Calculated properties

Crystal & Symmetry & Case & Functional & Volume per atom [Å3/atom] \\
\hline
BiNaTe$_2$ & R$\bar{3}$m & - & BEEF-vdW & 34 \\
B$_8$CaHfNb$_2$ & Immm & - & PET-OMat-S (machine-learned potential) & 10 \\
ClH$_2$HgN & Pmma & - & r²SCAN+rVV10 & 15 \\
As$_2$B$_3$InP$_2$ & Amm2 & - & MACE-MPA-0 (machine-learned potential) & 16 \\
Ag$_4$Ba$_3$Se$_6$Sr & Cm & - & PET-OMAD-S (machine-learned potential) & 27 \\
As$_4$HgSr$_4$Zn$_3$ & P1 & - & PBEsol & 25 \\
ordered Sn$_{0.25}$Si$_{0.75}$ & P3m1 & under biaxial strain of +1.5% in the (0001) plane & r2SCAN & 24 \\
SSe$_2$Zn$_3$ & P3m1 & - & PBEsol & 21 \\